Task: estimate the LDA result for TiWSi in P4/nmm (fixed TiVSi cell).
Answer: electronic DOS in a window of about ±0.2 eV centered on the Fermi energy 0.491 states/eV per atom

Task: estimate the r2SCAN+D3(BJ) result for HfV2SSe5 in P3m1.
Answer: electronic DOS in a window of about ±0.2 eV centered on the Fermi energy 0.396 states/eV per atom, spin polarization P close to the Fermi level 79.01 % and maximum atom-resolved spin moment 1.373 Bohr magnetons

Task: estimate the LDA result for PbGe₃ in Cmcm.
Answer: electronic DOS in a window of about ±0.2 eV centered on the Fermi energy 0.110 states/eV per atom

Q: What does HSE06 give for Au₄AgSn₃ in Pmm2 (uniaxially strained by -2% along [001])?
A: The electronic DOS in a window of about ±0.2 eV centered on the Fermi energy is 0.345 states/eV per atom, the energy relative to the unstrained structure is 1.408 meV per atom and the longitudinal stress in uniaxial tension (+) or compression (−) is -0.992 GPa.

Q: What does PBEsol give for HfV4 in C2/m (on the lattice of HfNb4)?
A: The electronic DOS in a window of about ±0.2 eV centered on the Fermi energy is 1.848 states/eV per atom.

Q: What does rVV10 give for TiHfSSe₃ in P3m1 (at 0.5 gigapascals)?
A: The electronic DOS in a window of about ±0.2 eV centered on the Fermi energy is 0.175 states/eV per atom.

Q: What does LDA+SOC give for YRh₂Sn in I4/mmm?
A: The electronic DOS in a window of about ±0.2 eV centered on the Fermi energy is 0.442 states/eV per atom and the ⟨v_F⟩ is 4.878 10⁵ m/s.

Q: What does r2SCAN give for ScPdAuSn in F4̄3m (fixed ScPdCuSn cell)?
A: The electronic DOS in a window of about ±0.2 eV centered on the Fermi energy is 0.356 states/eV per atom, the ⟨v_F⟩ is 6.721 10⁵ m/s, the direction-averaged Drude plasma frequency is 5.191 eV and the orientationally averaged ρλ figure of merit is 13.17 10⁻¹⁶ Ω m².

Task: estimate the HSEsol result for CoCuSn₄ in P4/mmm.
Answer: electronic DOS in a window of about ±0.2 eV centered on the Fermi energy 0.299 states/eV per atom

Q: What does LDA give for YZr3 in P-6m2?
A: The electronic DOS in a window of about ±0.2 eV centered on the Fermi energy is 1.036 states/eV per atom and the ⟨v_F⟩ is 2.661 10⁵ m/s.

Task: estimate the HSE06 result for BaAgCu in P6̄m2.
Answer: electronic DOS in a window of about ±0.2 eV centered on the Fermi energy 0.415 states/eV per atom and ⟨v_F⟩ 5.552 10⁵ m/s

Task: estimate the rVV10 result for HfNbSe₂Te₂ in P3̄m1 (fixed HfTiSe₂Te₂ cell).
Answer: electronic DOS in a window of about ±0.2 eV centered on the Fermi energy 0.623 states/eV per atom